Relaxed structures from a DFT study of an O vacancy near the interface of HfO2 on GaAs(110)

They can include metastable forms and reference structures, such as a clean host or a free molecule. Learned potentials proposed many of the starting structures, and made any amorphous part.

A periodic cell (As96Ga96H8Hf78O155), relaxed in HSE06:
433
Lattice="11.3358 12.0234 0 -11.3358 12.0234 0 -0.0142 0.5917 27.5038" pbc="T T T"
As -4.283 12.137 -0.002
As 7.05 12.136 0.001
Ga -3.121 14.293 0.102
Ga 8.211 14.294 0.112
As -10.089 12.127 0.302
As 1.251 12.129 0.303
As -4.435 16.393 0.281
As 6.9 16.396 0.288
As 1.324 4.038 0.435
Ga -8.506 14.067 0.435
Ga 2.832 14.072 0.439
As 1.323 16.062 0.432
Ga -2.638 10.373 0.479
Ga 8.696 10.369 0.473
Ga -2.829 6.161 0.635
Ga -8.676 10.152 0.57
Ga 2.661 10.153 0.572
Ga -2.829 18.184 0.626
As 1.292 8.078 0.721
As -3.997 8.316 0.654
As 7.334 8.313 0.651
As 1.288 20.101 0.714
Ga 2.629 6.024 0.796
Ga 2.627 18.05 0.794
As -1.523 2.176 2.196
Ga -5.487 12.211 2.198
Ga 5.847 12.212 2.201
As -1.521 14.199 2.192
Ga 0.017 0.227 2.402
As -7.025 10.244 2.37
As 4.31 10.244 2.376
Ga 0.021 12.253 2.404
As -7.038 14.142 2.416
As 4.298 14.144 2.423
Ga -5.676 16.196 2.41
Ga 5.66 16.199 2.416
Ga -0.027 4.084 2.463
As 4.32 6.209 2.503
Ga -5.635 8.242 2.506
Ga 5.7 8.241 2.507
Ga -0.026 16.108 2.46
As 4.319 18.234 2.501
As -1.382 6.138 2.569
As -1.374 10.25 2.557
As -1.384 18.161 2.562
As -1.379 22.272 2.553
Ga -0.081 8.199 2.707
Ga -0.084 20.223 2.701
Ga -2.818 14.183 4.303
Ga 8.516 14.184 4.308
As 1.466 4.156 4.412
Ga -8.465 10.244 4.402
Ga 2.872 10.244 4.411
As -9.905 12.239 4.428
As -4.256 12.197 4.351
As 1.434 12.241 4.432
As 7.078 12.198 4.353
Ga -8.416 14.186 4.447
As -4.258 16.174 4.42
As 1.466 16.181 4.411
As 7.077 16.175 4.428
Ga -2.863 6.157 4.514
Ga 2.86 6.188 4.491
As -4.229 8.2 4.501
As 7.104 8.2 4.503
Ga -2.836 10.224 4.509
Ga 8.497 10.224 4.508
Ga 2.921 14.188 4.456
Ga -2.863 18.18 4.507
Ga 2.859 18.213 4.487
As 1.472 8.212 4.561
As 1.47 20.237 4.553
As -1.407 2.187 6.343
As -1.407 14.209 6.338
Ga 0.031 4.178 6.403
As -7.082 10.213 6.431
As 4.254 10.213 6.442
Ga -5.645 12.2 6.374
Ga 5.69 12.201 6.377
Ga -5.651 16.195 6.449
Ga 0.029 16.202 6.4
Ga 0.02 0.192 6.456
As -1.397 6.184 6.475
As 4.28 6.186 6.492
Ga -5.661 8.209 6.483
Ga 0.019 8.196 6.538
Ga 5.674 8.208 6.487
As -1.387 10.205 6.493
Ga 0.023 12.217 6.459
As -7.062 14.194 6.479
As 4.273 14.196 6.493
Ga 5.685 16.197 6.458
As -1.398 18.207 6.467
As 4.279 18.212 6.489
Ga 0.017 20.221 6.529
As -1.391 22.228 6.492
As 1.458 4.194 8.392
Ga -8.502 10.218 8.448
As -4.217 12.19 8.367
As 7.117 12.193 8.367
Ga -2.817 14.21 8.356
Ga 8.519 14.211 8.362
As 1.458 16.218 8.389
Ga -2.819 6.194 8.478
Ga 2.87 6.195 8.508
As -4.236 8.21 8.479
As 1.446 8.187 8.525
As 7.098 8.209 8.483
Ga -2.786 10.194 8.508
Ga 2.835 10.215 8.463
Ga 8.545 10.195 8.51
As -9.931 12.21 8.495
As 1.409 12.209 8.5
Ga -8.492 14.192 8.478
Ga 2.843 14.194 8.496
As -4.243 16.208 8.455
As 7.095 16.209 8.465
Ga -2.823 18.214 8.466
Ga 2.866 18.221 8.5
As 1.443 20.215 8.515
As -1.362 2.215 10.346
Ga -5.66 12.195 10.342
Ga 5.671 12.198 10.338
As -1.356 14.232 10.336
Ga 0.064 4.209 10.379
Ga -5.708 16.208 10.444
Ga 0.066 16.228 10.378
As -1.402 6.185 10.478
As 4.263 6.218 10.536
Ga -5.685 8.241 10.46
Ga 5.653 8.242 10.471
As -7.134 10.225 10.471
As -1.336 10.167 10.521
As 4.206 10.227 10.486
As -7.095 14.185 10.488
As 4.239 14.183 10.515
Ga 5.633 16.202 10.456
As -1.405 18.205 10.462
As 4.268 18.236 10.52
Ga 0.048 20.178 10.536
As -1.35 22.197 10.527
Ga 0.069 8.156 10.559
Ga 0.028 12.212 10.558
Ga 0.018 24.239 10.552
As -4.055 12.19 12.204
As 7.248 12.207 12.204
Ga -2.847 14.311 12.244
As 1.529 4.179 12.341
Ga 8.488 14.304 12.263
As 1.533 16.192 12.341
Ga -2.96 6.212 12.381
As -4.31 16.229 12.44
Ga -2.955 18.253 12.368
As -4.315 8.234 12.467
As 7.018 8.249 12.482
Ga -2.768 10.124 12.505
Ga 8.556 10.148 12.521
Ga -8.598 10.215 12.494
Ga 2.796 10.239 12.548
As 7.011 16.214 12.47
As 1.484 8.144 12.599
As -9.97 12.238 12.646
Ga 2.911 14.147 12.626
Ga -8.425 14.159 12.587
Ga 2.977 18.169 12.64
As 1.467 20.137 12.561
Ga 2.974 6.154 12.668
As 1.37 12.229 12.66
Ga -5.656 12.11 13.933
Ga 5.772 12.117 14.051
As -1.319 2.338 14.21
Ga -0.007 4.498 14.161
As -1.328 14.363 14.188
Ga -0.013 16.516 14.152
As -1.661 6.245 14.421
Ga -0.151 8.203 14.428
As -7.178 10.244 14.41
As -1.655 18.27 14.403
Ga -0.128 20.213 14.418
Ga -5.698 8.255 14.518
Ga 5.645 8.261 14.546
As 4.198 10.285 14.499
Ga -5.639 16.189 14.531
Ga -0.221 12.235 14.629
Ga 11.126 12.231 14.633
As -6.988 14.091 14.566
Ga 5.671 16.197 14.568
As -1.545 10.195 14.683
As 4.319 14.088 14.664
As -1.507 22.201 14.675
As 4.303 6.19 14.77
As 4.273 18.221 14.756
H -2.371 14.424 15.284
H 8.979 14.408 15.312
O 1.157 5.067 15.438
O 6.896 11.748 15.486
O 1.135 17.043 15.456
O -4.862 11.696 15.603
H -4.744 8.467 15.741
H 6.616 8.468 15.758
O 7.009 16.148 15.977
O -4.315 16.158 15.961
O 0.4 8.037 16.325
O 0.411 20.028 16.316
O 0.073 0.74 16.52
O 0.065 12.776 16.504
Hf -6.97 11.948 16.62
Hf -3.017 5.611 16.746
Hf 4.219 12.069 16.696
Hf -3.006 17.652 16.729
Hf 1.562 6.272 16.831
Hf 1.58 18.264 16.825
O -2.685 7.893 17.217
O -2.675 19.918 17.209
O -2.303 3.801 17.322
Hf -1.114 9.07 17.336
Hf 7.19 11.575 17.348
O -2.264 15.858 17.296
Hf -1.098 21.101 17.315
O -4.812 6.298 17.441
Hf -4.111 11.623 17.388
O 5.806 13.206 17.412
O -4.802 18.328 17.439
O -8.591 10.772 17.482
O 2.712 10.858 17.527
O -8.26 13.235 17.468
O -5.476 13.233 17.474
O 3.234 7.524 17.625
Hf -0.951 14.371 17.631
Hf -4.418 14.906 17.621
Hf 6.929 14.875 17.629
Hf -0.958 2.324 17.658
O 2.886 4.944 17.722
O 5.324 10.559 17.675
O -2.795 13.355 17.689
O 2.91 16.908 17.685
O 3.24 19.498 17.653
O -5.961 10.529 17.776
O 8.951 10.648 17.823
O -2.368 10.668 17.802
O 8.516 13.326 17.764
O -6.249 15.821 17.855
O 5.107 15.792 17.88
O 0.229 5.556 18.05
Hf 4.633 5.963 18.004
Hf 4.635 17.947 18.026
Hf -10.041 12.204 18.061
Hf 1.269 12.238 18.073
O 0.27 17.576 18.079
O 1.073 2.474 18.212
O 1.149 14.456 18.168
Hf 3.218 15.006 18.373
Hf -8.134 15.064 18.384
Hf -7.632 9.302 18.474
Hf 3.713 9.332 18.454
O 0.081 22.449 18.634
O -2.62 5.954 18.743
O 0.019 10.443 18.693
O -2.61 17.984 18.733
Hf -3.92 7.571 18.929
Hf -3.911 19.597 18.921
O -0.709 7.951 19.061
O -0.521 13.003 19.132
O 10.813 12.965 19.14
O -0.706 19.985 19.052
O -6.056 7.761 19.236
O 5.271 7.769 19.218
O -4.065 11.798 19.491
O 7.212 11.797 19.501
Hf -0.79 5.943 19.646
Hf -1.992 11.71 19.585
Hf 9.273 11.74 19.579
Hf -0.783 17.983 19.644
O -0.921 3.472 19.681
O 7.151 15.248 19.665
O -4.175 15.257 19.656
O -0.898 15.502 19.66
O 2.151 9.112 19.852
O -3.657 9.279 19.872
O 7.66 9.277 19.88
O 2.154 21.117 19.858
O -9.402 12.709 19.986
O 1.937 12.722 19.987
O -6.998 14.183 20.041
O 4.347 14.163 20.034
O 2.264 15.772 20.037
O -6.421 17.267 19.979
O 4.913 17.262 19.998
O 2.246 3.759 20.052
O -7.122 10.359 20.211
O 4.231 10.362 20.194
Hf 0.716 2.418 20.435
Hf 0.156 9.173 20.375
Hf 0.732 14.45 20.435
Hf 0.156 21.216 20.354
Hf -5.053 10.488 20.643
Hf 6.286 10.487 20.677
O -4.087 6.828 20.83
O -4.091 18.843 20.818
Hf -2.564 3.407 20.934
Hf -2.548 15.426 20.917
O 0.666 6.381 21.048
O -2.39 13.286 20.967
O 8.919 13.295 20.983
Hf -5.806 15.491 20.963
Hf 5.525 15.482 20.971
O 0.673 18.4 21.05
O -1.216 10.617 21.091
O -1.234 22.641 21.05
O -1.936 5.298 21.232
Hf 5.258 6.811 21.25
Hf -7.843 12.628 21.241
Hf 3.494 12.62 21.244
O -1.929 17.317 21.221
Hf 5.261 18.842 21.258
O 3.286 7.072 21.44
O 3.29 19.099 21.448
Hf 2.264 5.165 21.565
O -5.912 12.112 21.604
O 5.414 12.105 21.64
Hf 2.274 17.187 21.556
O -1.281 8.059 21.686
Hf -8.217 9.173 21.736
Hf 3.119 9.165 21.728
O -1.278 20.08 21.668
O -6.05 8.837 21.884
O 5.278 8.829 21.884
O 0.156 1.294 22.085
O 0.899 3.696 22.117
O 0.168 13.32 22.081
O 0.912 15.718 22.111
O -4.112 16.356 22.109
O 7.211 16.361 22.118
O 1.143 8.917 22.224
O -7.227 16.304 22.242
O 4.104 16.293 22.25
O 1.135 20.954 22.215
O -3.813 10.849 22.342
O 7.535 10.862 22.359
Hf -3.167 6.264 22.585
O -8.277 11.07 22.556
O 3.05 11.06 22.55
O -8.445 13.896 22.588
O 2.898 13.889 22.592
Hf -3.162 18.287 22.573
Hf -2.142 9.584 22.744
O -5.409 14.345 22.706
O 5.929 14.343 22.719
Hf -2.134 21.607 22.727
O -2.016 15.017 22.844
O -2.024 3 22.858
Hf -1.663 12.927 22.859
Hf 9.663 12.93 22.868
Hf 0.202 19.276 23.046
Hf 0.196 7.251 23.062
O -5.463 6.515 23.181
O -5.462 18.534 23.172
O -3.593 8.271 23.339
O -3.592 20.297 23.32
O 1.778 5.901 23.382
Hf -5.079 12.276 23.397
Hf 6.257 12.278 23.424
O 1.783 17.922 23.374
O -1.353 6.065 23.623
O -1.349 18.09 23.611
Hf 0.952 2.413 23.744
Hf 0.956 14.435 23.744
O -1.31 11.151 23.799
O -1.298 23.172 23.785
Hf 5.805 8.649 23.911
Hf -5.532 8.656 23.913
O 3.527 8.848 23.949
O -7.809 8.851 23.946
O -3.424 13.165 24.031
Hf -7.112 15.064 23.96
Hf 4.225 15.061 23.97
Hf -3.737 15.208 23.999
Hf 7.596 15.211 24.015
O 7.912 13.169 24.055
O -1.081 8.607 24.183
O -1.081 20.629 24.169
O -5.797 10.61 24.303
O 5.537 10.602 24.307
O -3.528 5.324 24.482
Hf 3.413 11.367 24.548
O -6.746 12.977 24.478
O 4.585 12.971 24.493
O -3.524 17.346 24.469
O -0.618 1.448 24.611
Hf -7.917 11.376 24.55
O -0.615 13.472 24.606
O -9.617 12.433 24.665
O 1.718 12.43 24.663
O 2.424 3.222 24.833
O 4.007 5.041 24.787
O 2.424 15.243 24.838
O 4.005 17.065 24.788
O 0.182 4.235 24.898
O 0.183 16.258 24.889
O -5.413 15.562 25.006
O 5.918 15.563 25.02
O 0.879 7.282 25.167
Hf -5.518 17.704 25.189
Hf 5.813 17.709 25.196
O 0.881 19.306 25.157
Hf 2.03 5.253 25.286
O 0.953 9.874 25.339
Hf 2.029 17.279 25.28
O 0.954 21.896 25.333
Hf -1.521 5.094 25.379
Hf -0.033 11.671 25.397
Hf -1.521 17.118 25.367
Hf -0.032 23.694 25.393
O -5.649 7.625 25.559
O 5.696 7.619 25.555
Hf 2.544 8.54 25.672
Hf 2.544 20.565 25.67
O -2.522 3.383 25.792
O -2.522 15.405 25.779
Hf -0.605 8.576 26.086
Hf -0.606 20.598 26.072
O -7.925 10.317 26.309
O 3.41 10.316 26.31
O 3.107 6.77 26.42
O 3.104 18.794 26.417
O -1.599 6.786 26.572
O -1.328 10.432 26.599
O -1.601 18.809 26.561
O -1.332 22.453 26.59
H -7.453 14.637 26.789
H 3.887 14.642 26.795
H -4.909 8.853 26.961
H 6.419 8.85 26.961

A periodic cell (As96Ga96H8Hf78O155, charge -1, net moment 1 μB), relaxed in HSE06:
433
Lattice="11.3358 12.0234 0 -11.3358 12.0234 0 -0.0142 0.5917 27.5038" pbc="T T T"
As -4.283 12.133 -0.002
As 7.051 12.135 0.001
Ga -3.118 14.291 0.095
Ga 8.211 14.293 0.107
As -10.09 12.125 0.302
As 1.246 12.127 0.303
As -4.431 16.391 0.28
As 6.898 16.393 0.289
As 1.327 4.037 0.44
Ga -8.507 14.064 0.438
Ga 2.826 14.069 0.438
As 1.319 16.06 0.429
Ga -2.641 10.366 0.475
Ga 8.697 10.367 0.468
Ga -2.83 6.156 0.633
Ga -8.681 10.148 0.568
Ga 2.658 10.152 0.569
Ga -2.825 18.182 0.622
As 1.29 8.077 0.724
As -4.003 8.309 0.654
As 7.336 8.311 0.65
As 1.282 20.099 0.712
Ga 2.629 6.026 0.796
Ga 2.622 18.047 0.789
As -1.524 2.175 2.197
Ga -5.488 12.209 2.198
Ga 5.847 12.21 2.201
As -1.523 14.197 2.19
Ga 0.016 0.226 2.402
As -7.029 10.243 2.369
As 4.309 10.243 2.372
Ga 0.019 12.251 2.404
As -7.037 14.141 2.417
As 4.296 14.142 2.422
Ga -5.673 16.196 2.407
Ga 5.658 16.197 2.414
Ga -0.028 4.083 2.464
As 4.322 6.208 2.502
Ga -5.64 8.239 2.506
Ga 5.701 8.241 2.505
Ga -0.027 16.105 2.458
As 4.314 18.231 2.498
As -1.385 6.136 2.571
As -1.378 10.248 2.555
As -1.384 18.159 2.562
As -1.38 22.27 2.551
Ga -0.083 8.198 2.707
Ga -0.084 20.221 2.699
Ga -2.82 14.182 4.3
Ga 8.514 14.184 4.308
As 1.465 4.157 4.413
Ga -8.466 10.244 4.403
Ga 2.871 10.243 4.407
As -9.906 12.24 4.428
As -4.258 12.196 4.351
As 1.433 12.24 4.429
As 7.076 12.198 4.354
Ga -8.416 14.186 4.447
As -4.26 16.173 4.419
As 1.464 16.18 4.409
As 7.073 16.175 4.427
Ga -2.865 6.155 4.515
Ga 2.86 6.189 4.489
As -4.233 8.199 4.5
As 7.103 8.199 4.502
Ga -2.838 10.224 4.509
Ga 8.496 10.224 4.508
Ga 2.921 14.187 4.456
Ga -2.864 18.179 4.506
Ga 2.857 18.213 4.487
As 1.47 8.212 4.56
As 1.468 20.237 4.554
As -1.41 2.187 6.343
As -1.408 14.21 6.334
Ga 0.029 4.179 6.405
As -7.084 10.213 6.433
As 4.252 10.213 6.439
Ga -5.646 12.2 6.377
Ga 5.688 12.202 6.38
Ga -5.652 16.195 6.449
Ga 0.029 16.203 6.4
Ga 0.019 0.193 6.457
As -1.4 6.184 6.475
As 4.277 6.187 6.492
Ga -5.662 8.21 6.484
Ga 0.017 8.197 6.538
Ga 5.672 8.209 6.486
As -1.389 10.206 6.491
Ga 0.023 12.218 6.456
As -7.064 14.195 6.48
As 4.271 14.197 6.494
Ga 5.683 16.198 6.46
As -1.4 18.208 6.466
As 4.277 18.214 6.488
Ga 0.015 20.222 6.531
As -1.394 22.229 6.493
As 1.454 4.194 8.394
As -4.218 12.192 8.368
As 7.113 12.195 8.371
Ga -2.816 14.211 8.354
Ga 8.516 14.212 8.363
As 1.455 16.222 8.389
Ga -2.821 6.196 8.479
Ga 2.865 6.197 8.508
As -4.235 8.214 8.479
As 1.442 8.19 8.524
As 7.096 8.211 8.481
Ga -8.504 10.22 8.451
Ga -2.783 10.197 8.512
Ga 2.832 10.218 8.46
Ga 8.542 10.198 8.513
As -9.935 12.211 8.497
As 1.407 12.212 8.495
Ga -8.495 14.193 8.48
Ga 2.842 14.198 8.499
As -4.244 16.209 8.453
As 7.093 16.211 8.465
Ga -2.825 18.217 8.466
Ga 2.864 18.225 8.502
As 1.438 20.218 8.519
As -1.372 2.214 10.35
Ga -5.659 12.197 10.347
Ga 5.662 12.202 10.342
As -1.355 14.233 10.33
Ga 0.055 4.208 10.383
Ga -5.711 16.212 10.443
Ga 0.063 16.232 10.38
As -1.405 6.188 10.477
As 4.26 6.221 10.531
Ga -5.682 8.245 10.464
Ga 5.65 8.248 10.469
As -7.135 10.228 10.471
As -1.333 10.174 10.522
As 4.201 10.229 10.479
As -7.096 14.187 10.487
As 4.233 14.188 10.519
Ga 5.631 16.203 10.458
As -1.411 18.21 10.462
As 4.27 18.24 10.516
Ga 0.04 20.184 10.542
As -1.363 22.203 10.535
Ga 0.066 8.159 10.561
Ga 0.039 12.217 10.563
Ga 0.012 24.241 10.556
As -4.052 12.195 12.205
As 7.21 12.213 12.226
Ga -2.848 14.32 12.239
As 1.524 4.18 12.339
Ga 8.47 14.3 12.266
As 1.535 16.197 12.337
Ga -2.964 6.215 12.382
As -4.314 16.235 12.436
Ga -2.966 18.265 12.368
As -4.311 8.242 12.469
As 7.003 8.258 12.485
Ga -2.758 10.131 12.514
Ga -8.601 10.217 12.496
Ga 8.536 10.163 12.532
As 7.005 16.22 12.473
As 1.484 8.147 12.594
Ga 2.81 10.24 12.557
As -9.974 12.241 12.646
Ga -8.429 14.161 12.587
Ga 2.92 14.157 12.648
Ga 2.979 18.172 12.636
As 1.466 20.138 12.559
Ga 2.968 6.157 12.664
As 1.384 12.234 12.657
Ga -5.656 12.117 13.933
Ga 5.759 12.105 14.107
Ga -0.02 16.519 14.141
As -1.329 2.337 14.204
Ga -0.012 4.496 14.163
As -1.32 14.366 14.161
As -1.66 6.248 14.418
Ga -0.146 8.207 14.428
As -7.177 10.25 14.406
As -1.658 18.277 14.396
Ga -0.127 20.216 14.42
Ga -5.7 8.26 14.518
As 4.156 10.284 14.539
Ga -5.647 16.197 14.529
Ga 5.62 8.28 14.552
Ga -0.187 12.248 14.631
Ga 11.122 12.236 14.64
As -6.991 14.096 14.563
Ga 5.665 16.191 14.579
As -1.522 10.206 14.68
As 4.297 14.105 14.707
As 4.273 18.23 14.748
As -1.504 22.203 14.671
As 4.293 6.193 14.762
H -2.35 14.433 15.27
H 8.973 14.403 15.309
O 1.153 5.065 15.439
O 6.969 11.723 15.463
O 1.119 17.053 15.451
O -4.87 11.706 15.607
H -4.749 8.476 15.742
H 6.62 8.452 15.746
O 7.015 16.148 15.983
O -4.324 16.167 15.953
O 0.401 8.036 16.326
O 0.408 20.031 16.313
O 0.08 0.75 16.522
O -0.04 12.814 16.501
Hf -6.964 11.95 16.622
Hf -3.014 5.608 16.743
Hf 4.135 12.124 16.712
Hf -3.012 17.663 16.723
Hf 1.571 6.272 16.829
Hf 1.59 18.265 16.82
O -2.682 7.891 17.221
O -2.68 19.914 17.205
O -2.279 3.805 17.306
Hf -1.113 9.071 17.341
Hf 7.126 11.537 17.342
O -2.277 15.869 17.287
Hf -1.109 21.109 17.311
O -4.809 6.299 17.442
Hf -4.108 11.642 17.393
O 5.859 13.208 17.393
O -4.807 18.33 17.441
O -8.584 10.773 17.48
O -8.254 13.238 17.466
O -5.484 13.244 17.48
O 3.243 7.517 17.625
O 2.697 10.843 17.639
Hf -0.956 14.38 17.622
Hf -4.415 14.915 17.618
Hf 6.945 14.866 17.637
Hf -0.947 2.33 17.67
O 2.888 4.939 17.721
O 5.331 10.513 17.69
O -2.813 13.369 17.684
O 2.929 16.904 17.654
O 3.247 19.499 17.66
O -5.958 10.535 17.782
O 8.926 10.642 17.819
O -2.379 10.667 17.782
O 8.564 13.328 17.831
O -6.247 15.827 17.859
O 5.129 15.793 17.899
Hf 4.633 5.962 18.016
Hf 1.302 12.289 17.995
Hf 4.641 17.941 18.032
O 0.243 5.559 18.054
Hf -10.034 12.208 18.063
O 1.151 14.488 18.137
O 0.289 17.589 18.088
O 1.09 2.476 18.221
Hf 3.727 9.34 18.45
Hf 3.236 14.992 18.358
Hf -8.127 15.063 18.389
Hf -7.626 9.305 18.476
O 0.08 22.455 18.613
O -2.615 5.946 18.742
O -0.038 10.446 18.715
O -2.606 17.985 18.731
Hf -3.912 7.566 18.93
Hf -3.911 19.593 18.926
O -0.709 19.993 19.05
O -0.703 7.944 19.064
O -0.513 13.028 19.122
O -0.492 0.947 19.159
O 5.277 7.741 19.239
O -6.048 7.764 19.241
O -4.04 11.788 19.494
O 7.203 11.802 19.51
Hf 9.259 11.773 19.539
Hf -0.782 5.94 19.646
Hf -1.949 11.699 19.562
Hf -0.781 17.985 19.643
O -0.91 3.478 19.686
O -4.173 15.262 19.657
O 7.159 15.254 19.675
O -0.892 15.524 19.661
O 2.142 9.094 19.873
O -3.646 9.267 19.882
O 7.646 9.267 19.892
O 2.152 21.132 19.854
O -9.385 12.704 19.989
O 1.943 12.747 19.957
O -6.988 14.18 20.047
O 4.358 14.159 20.042
O 2.271 15.776 20.027
O -6.432 17.255 19.992
O 4.906 17.266 20.006
O 2.256 3.757 20.061
O -7.114 10.359 20.213
O 4.225 10.363 20.206
Hf 0.148 21.234 20.343
Hf 0.726 2.413 20.438
Hf 0.155 9.173 20.377
Hf 0.741 14.451 20.412
Hf -5.039 10.488 20.638
Hf 6.281 10.493 20.676
O -4.085 6.818 20.831
O -4.088 18.829 20.82
Hf -2.557 3.41 20.936
Hf -2.539 15.423 20.911
O -2.376 13.286 20.954
O 8.92 13.306 20.984
Hf -5.799 15.488 20.97
Hf 5.526 15.482 20.969
O -1.25 22.652 21.027
O 0.668 6.371 21.058
O -1.217 10.627 21.108
O 0.674 18.394 21.053
O -1.931 5.302 21.235
Hf 5.259 6.811 21.248
Hf -7.831 12.626 21.244
Hf 3.486 12.609 21.227
O -1.928 17.318 21.225
Hf 5.263 18.849 21.256
O 3.29 19.104 21.445
O 3.288 7.063 21.455
Hf 2.279 17.179 21.547
Hf 2.272 5.161 21.571
O -5.901 12.109 21.606
O 5.407 12.105 21.649
O -1.281 8.056 21.689
Hf -8.218 9.173 21.73
Hf 3.112 9.16 21.727
O -1.274 20.084 21.657
O -6.049 8.838 21.887
O 5.274 8.825 21.889
O 0.163 1.29 22.089
O 0.906 3.692 22.125
O 0.179 13.316 22.069
O 0.922 15.714 22.107
O -4.106 16.347 22.114
O 7.219 16.36 22.125
O 1.138 8.916 22.241
O 1.132 20.961 22.206
O -3.815 10.841 22.35
O -7.222 16.294 22.256
O 4.104 16.285 22.254
O 7.531 10.862 22.364
O 3.044 11.056 22.549
Hf -3.164 6.262 22.586
O -8.271 11.068 22.559
O -8.439 13.89 22.596
O 2.904 13.875 22.592
Hf -3.16 18.283 22.573
Hf -2.141 9.582 22.746
O -5.404 14.337 22.713
O 5.938 14.344 22.723
Hf -2.135 21.612 22.709
Hf -1.652 12.919 22.839
O -2.009 15.009 22.839
O -2.016 3.001 22.864
Hf 9.666 12.931 22.86
Hf 0.206 19.277 23.033
Hf 0.199 7.247 23.062
O -5.464 6.513 23.18
O -5.454 18.529 23.174
O -3.594 8.267 23.342
O -3.589 20.297 23.313
O 1.783 5.898 23.39
Hf -5.071 12.269 23.4
Hf 6.26 12.277 23.424
O 1.789 17.925 23.37
O -1.351 6.061 23.626
O -1.344 18.094 23.612
Hf 0.957 2.408 23.746
Hf 0.966 14.424 23.729
O -1.308 11.148 23.802
O -1.292 23.172 23.773
Hf 5.811 8.649 23.909
Hf -5.53 8.655 23.913
O -7.809 8.851 23.947
O 3.53 8.85 23.957
O -3.414 13.158 24.026
Hf -7.106 15.058 23.967
Hf 4.228 15.055 23.968
Hf -3.73 15.199 23.993
Hf 7.596 15.209 24.01
O 7.917 13.168 24.054
O -1.086 8.6 24.187
O -1.082 20.633 24.158
O -5.795 10.607 24.311
O 5.541 10.6 24.312
O -3.527 5.322 24.485
Hf 3.418 11.363 24.542
O -6.74 12.972 24.485
O 4.589 12.969 24.498
O -3.515 17.338 24.469
O -0.616 1.446 24.612
Hf -7.913 11.373 24.551
O -0.607 13.469 24.594
O -9.614 12.429 24.669
O 1.72 12.421 24.666
O 2.428 3.218 24.839
O 4.012 5.037 24.799
O 2.426 15.238 24.834
O 4.007 17.061 24.789
O 0.186 4.232 24.906
O 0.187 16.258 24.885
O -5.404 15.558 25.007
O 5.921 15.562 25.021
O 0.878 7.279 25.172
Hf -5.51 17.701 25.182
Hf 5.814 17.708 25.19
O 0.88 19.307 25.152
Hf 2.034 5.25 25.289
O 0.947 9.869 25.344
Hf 2.03 17.275 25.27
O 0.953 21.894 25.331
Hf -1.519 5.091 25.379
Hf -0.036 11.671 25.392
Hf -1.516 17.116 25.363
Hf -0.034 23.692 25.385
O -5.651 7.623 25.559
O 5.706 7.615 25.554
Hf 2.541 8.54 25.671
Hf 2.543 20.562 25.665
O -2.52 3.381 25.797
O -2.514 15.4 25.781
Hf -0.607 8.574 26.085
Hf -0.608 20.596 26.057
O -7.927 10.314 26.312
O 3.405 10.317 26.311
O 3.107 6.773 26.423
O 3.1 18.793 26.416
O -1.6 6.78 26.576
O -1.333 10.429 26.6
O -1.6 18.808 26.558
O -1.334 22.452 26.584
H -7.452 14.632 26.794
H 3.883 14.637 26.797
H -4.916 8.843 26.962
H 6.42 8.844 26.96
